Computed values

Calculations on the (As$_\text{C}$ + V$_\text{C}$) complex in diamond (C) (total magnetization (μB): 1 for q = 0, 0 for q = -1) with r²SCAN (remark: this method missed its lab check) yield a transition level ε(0/−) measured from the VBM of 1.00 eV and a transition level ε(0/−) measured down from the CBM of 3.36 eV.

With r²SCAN, we obtain for a Bi$_\text{La}$ center in A-La$_{2}$O$_{3}$ (net magnetization 0 μB (q = 0), 1 μB (q = -1), metastable geometry for q = 0) (remark: one charge is never the lowest (negative U); this method missed its lab check) a transition level ε(0/−) measured from the VBM of 3.32 eV and a transition level ε(0/−) measured down from the CBM of 0.91 eV.

With r²SCAN, we obtain for Tc on Al's site in wurtzite AlN in P63mc (net spin 0 μB at charge 0 and 1 μB at charge -1, in a metastable form at charge -1) (remark: this method missed its lab check) a transition level ε(0/−) measured from the VBM of 3.77 eV and a transition level ε(0/−) measured down from the CBM of 1.14 eV.

Calculations on the (Mg$_\text{Si}$ + P$_\text{C}$) complex in 4H-SiC in P6$_{3}$mc, hexagonal (most stable geometry for each charge state) with HSE06 (remark: the spin is unsure; not checked against measurements) yield a transition level ε(+/0) measured from the VBM of 0.50 eV, a pressure coefficient of ε(+1/0) − E$_{V}$ of 3 meV/GPa and a shift per unit pressure of the (+1/0) trap depth measured from the conduction band edge, E$_{C}$ − E$_{T}$ of 0 meV/GPa.

Calculations on interstitial Ag in In4AsP3 in P-43m (an ordered alloy) with HSE06 + a hydrogenic model with r2SCAN's band mass (remark: a lower state may be missing; less sure for a partly filled d or f shell; this method missed its lab check) yield a transition level ε(+/0) measured from the VBM of 1.15 eV and a transition level ε(+/0) measured down from the CBM of 0.00 eV.

Calculations on Ge on Si's site next to interstitial N in diamond cubic Si in Fd-3m (net spin 1 μB at charge 0 and 0 μB at charge -1, in a metastable form at charge 0) with HISS (remark: this method missed its lab check) yield a transition level ε(0/−) measured from the VBM of 0.54 eV and a transition level ε(0/−) measured down from the CBM of 0.89 eV.

Calculations on a Ba$_\text{Zn}$ center in inverse spinel Zn$_{2}$SnO$_{4}$ in P4$_{1}$22, tetragonal (at the 4c position, 4 × O at ⟨d⟩ = 1.99 Å) with HSE06 (remark: a charge may not be stable; the host's gap may be too narrow) yield a transition level ε(2+/+) measured from the VBM of 0.09 eV, a transition level ε(2+/+) measured down from the CBM of 3.22 eV, a transition level ε(+/0) measured from the VBM of 0.19 eV and a transition level ε(+/0) measured down from the CBM of 3.12 eV.

With HISS, we obtain for Au on Hf's site in HfZrO4 in Pc (net spin 1 μB at charge 0 and 0 μB at charge -1) (remark: this method missed its lab check) a transition level ε(0/−) measured from the VBM of 1.93 eV and a transition level ε(0/−) measured down from the CBM of 4.56 eV.